First-principles data

* CuCl + SiF₂ → Cu(SiClF₂) (insertion, gas phase): CCSD(T)//ωB97X-D3(BJ) (remark: the same calculation in ωB97M-V missed its lab check on transition metals' reaction enthalpies) 298 K reaction enthalpy -172.5 kJ mol⁻¹
* gas-phase reaction Mo(NtBu)2(OiPr)2 → Mo(NtBu)2(OH)(OiPr) + propene: PBE0-D3(BJ) (remark: not checked against measurements) ΔH_298K for the reaction 82.1 kJ mol⁻¹, ΔS_rxn at 298 K and 1 bar 192 J/(mol K)
* gas-phase reaction SiF3(NEt2) → SiF3(NHEt) + C2H4: ωB97M-V//PBE0-D3(BJ) (remark: not checked against measurements) ΔH_298K for the reaction 73.6 kJ mol⁻¹, Gibbs free energy of reaction at 298 K and 1 bar 24 kJ mol⁻¹, Gibbs free energy of reaction at 500 K and 1 bar -11 kJ mol⁻¹, Gibbs free energy of reaction at 700 K and 1 bar -46 kJ mol⁻¹
* bimolecular gas-phase exchange BCl₃ + AlH₃ → BHCl₂ + AlH₂Cl: ωB97M-V//ωB97X-D3(BJ) (remark: not checked against measurements) 298 K reaction enthalpy -89.5 kJ mol⁻¹, reaction Gibbs energy Δ_rG at 100 °C and 1 bar -98.5 kJ mol⁻¹, reaction Gibbs energy Δ_rG at 200 °C and 1 bar -100.8 kJ mol⁻¹, reaction Gibbs energy Δ_rG at 300 °C and 1 bar -103.0 kJ mol⁻¹, reaction Gibbs energy Δ_rG at 400 °C and 1 bar -105.2 kJ mol⁻¹
* gas-phase protolysis Rh(C2H4)2Cp + HCOOH → Rh(C2H4)2(HCOO) + CpH: PW6B95-D3(BJ)//ωB97X-D3(BJ) (remark: the same calculation in ωB97M-V missed its lab check on transition metals' reaction enthalpies) 298 K reaction enthalpy 81.8 kJ mol⁻¹
* gas-phase reaction CH3NHCCH → CHCNH + CH3: ωB97M-V//PBE0-D3(BJ) ΔH_298K of reaction 281.0 kJ mol⁻¹
* gas-phase reaction Al(CH3CH(CH2)CH3)I2 → AlHI2 + CH3C(CH2)CH3: ωB97M-V//PBE0-D3(BJ) (remark: this method missed its lab check) ΔH_298K of reaction 116.7 kJ mol⁻¹
* the gas-phase reaction AlH(CH3)F → Al(CH2)F + H2: PBE0-D3(BJ) (remark: not checked against measurements) ΔH_298K of reaction 312.2 kJ mol⁻¹, ΔS_rxn (298 K, 1 bar) 118 J/(mol K)
* gas-phase reaction Co(iPr-dad)2 → Co(iPr-dad) + iPr-dad, iPr-dad: 1,4-diisopropyl-1,4-diazabutadiene: optB88-vdW//PBE0-D3(BJ) (remark: not checked against measurements; a ground state's spin is unsure) ΔH_298K of reaction 316.3 kJ mol⁻¹
* gas-phase reaction AlEt2Cl + HF → AlEt2F + HCl: ωB97M(2)//PBE0-D3(BJ) ΔH_298K for the reaction -19.9 kJ mol⁻¹
* the gas-phase ligand exchange RhCl(CO)2 + Zn(C2H5)2 → Rh(C2H5)(CO)2 + Zn(C2H5)Cl: ωB97M-V//ωB97X-D3(BJ) (remark: not checked against measurements) 298 K reaction enthalpy -90.3 kJ mol⁻¹, reaction Gibbs energy Δ_rG at 100 °C and 1 bar -82.8 kJ mol⁻¹, reaction Gibbs energy Δ_rG at 200 °C and 1 bar -81.0 kJ mol⁻¹, reaction Gibbs energy Δ_rG at 300 °C and 1 bar -79.4 kJ mol⁻¹, reaction Gibbs energy Δ_rG at 400 °C and 1 bar -77.8 kJ mol⁻¹
* gas-phase reaction ZnMe(OiPr) → ZnMe(OH) + propene: PBE0-D3(BJ) (remark: not checked against measurements) ΔH_298K for the reaction 64.0 kJ mol⁻¹, ΔS_rxn at 298 K and 1 bar 176 J/(mol K)
* bimolecular gas-phase exchange Si(CH₃)₄ + AlH₃ → SiH(CH₃)₃ + AlH₂(CH₃): ωB97M-V//ωB97X-D3(BJ) (remark: not checked against measurements) 298 K reaction enthalpy 2.5 kJ mol⁻¹, reaction Gibbs energy Δ_rG at 100 °C and 1 bar -12.0 kJ mol⁻¹, reaction Gibbs energy Δ_rG at 200 °C and 1 bar -15.4 kJ mol⁻¹, reaction Gibbs energy Δ_rG at 300 °C and 1 bar -18.7 kJ mol⁻¹, reaction Gibbs energy Δ_rG at 400 °C and 1 bar -22.0 kJ mol⁻¹
* the gas-phase reaction Al(N(CH3)2)2(acac) → Al(N(CH3)2)2 + acac, acac: acetylacetonate: r²SCAN-D4//PBE0-D3(BJ) (remark: not checked against measurements) ΔH_298K of reaction 546.8 kJ mol⁻¹
* gas-phase reaction of IrF₆ with CH₃CH(CH₃)OH to form Ir(CH₃CH(CH₃)O)F₅ by proton transfer and HF elimination: PW6B95-D3(BJ)//ωB97X-D3(BJ) (remark: the same calculation in ωB97M-V missed its lab check on transition metals' reaction enthalpies; strong spin-orbit coupling is left out) 298 K reaction enthalpy -74.7 kJ mol⁻¹
* gas-phase oxidative addition of Si₂H₆ to Ru(CO)₄ to form Ru(SiH₃)₂(CO)₄: PW6B95-D3(BJ)//ωB97X-D3(BJ) (remark: the same calculation in ωB97M-V missed its lab check on transition metals' reaction enthalpies) 298 K reaction enthalpy -168.6 kJ mol⁻¹